Calculated properties

PBEsol predicts that tetragonal TaFePt2 (I4/mmm) has a lattice constant a of 3.829 Å, a lattice constant c of 7.897 Å, a density of 17.99 g/cm³, a mean distance to the nearest neighbour of 2.707 Å and a shortest distance between two atoms of 2.707 Å.
r2SCAN gives a Sc_Nb center in tetragonal Ta2NbMo5 (I4/mmm) (1 out of 4) a lattice constant a of 4.531 Å, a lattice constant c of 12.80 Å, a mean distance from the doped site to its 8 nearest neighbours of 2.789 Å and a change in volume per atom of 0.248 %.
PBEsol gives a Re_Pd center in L12 FePd3 (1 out of 24) (remark: doubtful) a lattice constant a of 3.823 Å, a mean distance from the doped site to its 12 nearest neighbours of 2.676 Å and a change in volume per atom of -0.265 %.
r2SCAN predicts that tetragonal Hf2Ni2Ga (P4/mbm) has a lattice constant a of 6.906 Å, a lattice constant c of 3.282 Å, a density of 11.54 g/cm³, a mean distance to the nearest neighbour of 2.561 Å and a shortest distance between two atoms of 2.476 Å.